Simulation summary

Crystal	System	Functional	Remark	no. of broken back bonds (whole cell)
HCl-covered GaAs(110) (0.7 HCl/nm², initially bare)	surface area of 1.35 nm² per cell	r²SCAN+rVV10	-	0
initially bare Ir(100), after adsorbing 20.4 Cl per nm²	1.18 nm² cell	r²SCAN+rVV10	a rebuilt layer, which a real surface needn't reach; r2SCAN+rVV10's magnetism here may be an artefact	32
Si(111)-(2×2) with adatoms and rest atoms, originally bare, with an adsorbed HF density of 5.9 nm⁻²	surface area of 1.53 nm² per cell	r²SCAN+rVV10	a rebuilt layer, which a real surface needn't reach	9
initially clean Rh(100) after adsorption of 13.9 Br atoms per nm²	surface area of 1.15 nm² per cell	r²SCAN+rVV10	a rebuilt layer, which a real surface needn't reach; its electronic state is in doubt	32
a-SiO2 with free OH groups (restructured, HCl uptake of 5.5 molecules nm⁻²)	surface area of 1.45 nm² per cell	r²SCAN+rVV10	a rebuilt layer, which a real surface needn't reach; one patch of a glass that a learned potential made	8
initially bare 4H-SiC(11-20), after adsorbing 7.5 Br per nm²	1.07 nm² cell	r²SCAN+rVV10	-	0
initially clean Ag(111) after adsorption of 1.2 N atoms per nm²	surface area of 0.86 nm² per cell	r²SCAN+rVV10	-	0
rearranged m-ZrO2(001) slab with HF adsorbed on the bare surface at an areal density of 5.6 nm⁻²	surface area of 1.07 nm² per cell	r²SCAN+rVV10	a rebuilt layer, which a real surface needn't reach	2
initially clean anatase TiO2(001) after substitution of 3.1 O atoms per nm², each by 2 Br	surface area of 1.28 nm² per cell	r²SCAN+rVV10	a rebuilt layer, which a real surface needn't reach; the starting surface has a lower form	4